At the LDA+SOC level, Al$_{7}$Ru$_{2}$Nb$_{3}$ [Fmmm, No. 69] ((100) plane strained biaxially by -0.5%) shows a calculated band gap of 0.00 eV.
According to HSE06@PBE, Sn2SSe3 [P-3m1] has a calculated band gap of 1.10 eV.
At the HSE level, Mo2W2Se7Te [P3m1] shows a calculated band gap of 0.99 eV.
At the GGA-PBE level, Pb$_{2}$NaCsBr$_{6}$ [P4/mmm, No. 123] (at 1 gigapascals) shows a calculated band gap of 1.56 eV.
At the PBE0@PBE level, MoWO$_{6}$ [P2$_{1}$, No. 4] shows a calculated band gap of 3.62 eV.
According to HSE, MnCd$_{2}$MgS$_{4}$ [Pm, No. 6] ([100]–[001] shear strain: +3.6%) has a calculated band gap of 2.52 eV.
According to GGA-PBE, rhombohedral Sb [R-3m] (at 4 GPa) has a calculated band gap of 0.00 eV. When Sb (amorphous) at ambient pressure is measured, the band gap is 0.1 eV.
At the DFT-LDA level, Hg5S2Se2Te [I-4m2] shows a calculated band gap of 0.00 eV.